DFT results

Formula & Space group & Case & Method & Remark & Result \\
\hline
intermetallic TiNb$_2$Ru$_3$(10-10) surface & P-3m1 & slab thickness = 11.4 Å & r2SCAN+SOC & - & density of states within about 0.2 eV of the Fermi energy 0.739 states/eV per atom \\
WTi$_3$C$_4$ (tungsten titanium carbide) & I4/mmm & (1 0 0)-oriented surface, slab thickness = 6.4 Å & HSE06 & - & density of states within about 0.2 eV of the Fermi energy 0.182 states/eV per atom \\
Ta5Ru3 & P4/mmm & (110) surface, 9.0 Å film & HSE06 & - & density of states within about 0.2 eV of the Fermi energy 0.598 states/eV per atom \\
intermetallic La$_9$Ga$_4$(1 0 1) surface & I4/m & slab thickness = 14.0 Å & BEEF-vdW & - & density of states within about 0.2 eV of the Fermi energy 1.281 states/eV per atom \\
intermetallic HfNi$_8$ & I4/mmm & - & vdW-DF-C09 & - & density of states within about 0.2 eV of the Fermi energy 1.353 states/eV per atom; DOS spin polarization near E$_F$ -42.98 %; largest single-site spin moment (m$_{max}$) 0.272 μB \\
intermetallic W$_2$MoCo$_3$(1 1 0) surface & Pmm2 & slab thickness = 4.3 Å & LDA & - & density of states within about 0.2 eV of the Fermi energy 1.151 states/eV per atom \\
intermetallic ScHfSn & P4/nmm & - & OFR2 & - & density of states within about 0.2 eV of the Fermi energy 0.610 states/eV per atom \\
Ti$_3$VC$_2$Sb$_2$ & P3m1 & - & r2SCAN+SOC & - & density of states within about 0.2 eV of the Fermi energy 0.480 states/eV per atom \\
intermetallic FePt$_4$(10-11) surface & R-3m & slab thickness = 9.4 Å & PBEsol & - & density of states within about 0.2 eV of the Fermi energy 1.254 states/eV per atom; DOS spin polarization near E$_F$ 0.15 %; largest single-site spin moment (m$_{max}$) 3.041 μB \\
TiAg & - & (101) film, about 14 Å thick, with Au for the outermost Ag & BLYP & - & density of states within about 0.2 eV of the Fermi energy 0.745 states/eV per atom \\
Y$_3$Zn$_2$Si$_4$ (yttrium zinc silicide) & C2/m & (0 1 0)-oriented surface, slab thickness = 8.1 Å & r²SCAN & - & density of states within about 0.2 eV of the Fermi energy 0.413 states/eV per atom \\
La3P2S & P-3m1 & (11-20) surface, 8.4 Å film & TM & - & density of states within about 0.2 eV of the Fermi energy 0.471 states/eV per atom \\
intermetallic PtPd$_3$(11-20) surface & P-6m2 & slab thickness = 6.8 Å & r²SCAN & - & density of states within about 0.2 eV of the Fermi energy 1.779 states/eV per atom \\
NbFeGe (niobium iron germanide) & Pnma & (0 1 0)-oriented surface, slab thickness = 3.8 Å & r2SCAN+rVV10 & - & density of states within about 0.2 eV of the Fermi energy 0.752 states/eV per atom \\
intermetallic UOs$_2$(10-10) surface & P6$_3$/mmc & slab thickness = 14.0 Å & HSE06 & - & density of states within about 0.2 eV of the Fermi energy 1.034 states/eV per atom \\
Y2PdGa & Fm-3m & - & r2SCAN+D3(BJ)-ATM & - & density of states within about 0.2 eV of the Fermi energy 0.608 states/eV per atom; average v$_F$ 4.882 10⁵ m/s \\
ReO$_3$ (rhenium oxide) & P6/mmm & (10-10)-oriented surface, slab thickness = 15.4 Å & PBEsol & - & density of states within about 0.2 eV of the Fermi energy 0.241 states/eV per atom \\
intermetallic Ru$_7$Co(11-20) surface & P-6m2 & slab thickness = 6.7 Å & LDA & - & density of states within about 0.2 eV of the Fermi energy 1.450 states/eV per atom; DOS spin polarization near E$_F$ -6.17 %; largest single-site spin moment (m$_{max}$) 1.429 μB \\
Ru$_2$GeSn(1 1 0) surface & P4/mmm & slab thickness = 6.5 Å & optB88-vdW & - & density of states within about 0.2 eV of the Fermi energy 0.969 states/eV per atom \\
Ti$_4$C (titanium carbide) & R-3m & - & r²SCAN & - & density of states within about 0.2 eV of the Fermi energy 0.998 states/eV per atom \\
VCrFeSi (vanadium chromium iron silicide) & F-43m & (1 1 0)-oriented surface, slab thickness = 6.0 Å & r²SCAN & doubtful & density of states within about 0.2 eV of the Fermi energy 0.421 states/eV per atom; DOS spin polarization near E$_F$ -15.29 %; largest single-site spin moment (m$_{max}$) 3.303 μB \\
Ca$_3$Cu$_4$Si$_2$ (calcium copper silicide) & C2/m & (0 1 0)-oriented surface, slab thickness = 6.0 Å & AM05 & - & density of states within about 0.2 eV of the Fermi energy 0.741 states/eV per atom \\
intermetallic La$_2$HfZrPt$_2$(0 0 1) surface & Ibam & slab thickness = 9.3 Å & optB88-vdW & - & density of states within about 0.2 eV of the Fermi energy 1.061 states/eV per atom \\
intermetallic Ni$_3$Sn$_2$(10-11) surface & R-3m & slab thickness = 8.8 Å & r²SCAN & - & density of states within about 0.2 eV of the Fermi energy 0.700 states/eV per atom \\
intermetallic CeGa$_2$ & P6/mmm & - & vdW-DF2 & - & density of states within about 0.2 eV of the Fermi energy 1.734 states/eV per atom; average v$_F$ 1.202 10⁵ m/s; DOS spin polarization near E$_F$ 64.73 %; largest single-site spin moment (m$_{max}$) 0.720 μB \\
Y$_2$ScTe$_2$ (yttrium scandium telluride) & P4/mbm & (1 0 1)-oriented surface, slab thickness = 12.4 Å & r2SCAN+SOC & - & density of states within about 0.2 eV of the Fermi energy 0.932 states/eV per atom \\
Y2TeSe & P63/mmc & (11-20) surface, 8.2 Å film & HSE06 & - & density of states within about 0.2 eV of the Fermi energy 0.506 states/eV per atom \\
ZrNbSi (zirconium niobium silicide) & Pnma & (0 1 0)-oriented surface, slab thickness = 7.2 Å & PBEsol & - & density of states within about 0.2 eV of the Fermi energy 0.796 states/eV per atom \\
Ag7Cu3 & P4mm & (110) surface, 4.0 Å film & HSE06 & - & density of states within about 0.2 eV of the Fermi energy 0.265 states/eV per atom \\
MgPd$_7$Sb$_2$As$_2$(0 0 1) surface & C2/m & slab thickness = 15.0 Å & v2-sregTM & - & density of states within about 0.2 eV of the Fermi energy 0.492 states/eV per atom \\
intermetallic IrRh$_3$(1 1 0) surface & Pmmm & slab thickness = 8.8 Å & SOGGA & doubtful & density of states within about 0.2 eV of the Fermi energy 1.424 states/eV per atom \\
La$_2$Ru$_2$Ga$_2$C (lanthanum ruthenium gallium carbide) & - & film with its surfaces parallel to the (100) planes, approximately 13 Å thick, indexed in the ordered unit cell, with Al on the outermost Ga sites & HSE06 & - & density of states within about 0.2 eV of the Fermi energy 0.441 states/eV per atom \\